[r2SCAN+rVV10] monoclinic (P21/c) Hf0.5Zr0.5O2 with Mg on 3.12% of the cation sites and compensating vacancies on 1.56% of the O sites, clamped to the polar phase's (111) plane at +3% biaxial strain, in its own lowest orientation, one quasi-random Zr16Hf15MgO63 cell: average dynamical charge of Mg, Born (transverse) = 2.28 e, average dynamical charge of Hf, Born (transverse) = 5.16 e, average dynamical charge of Zr, Born (transverse) = 5.24 e, average dynamical charge of O, Born (transverse) = -2.59 e